Calculated properties

SnWPt<sub>2</sub>S<sub>4</sub>Se<sub>4</sub> [No. 12] / GAM (remark: doubtful: it includes the strain energy of another functional's geometry) / enthalpy of mixing ΔH<sub>mix</sub> from the P-3m1 end members SnPtS<sub>2</sub>Se<sub>2</sub> and WPtS<sub>2</sub>Se<sub>2</sub> -17.04 meV/atom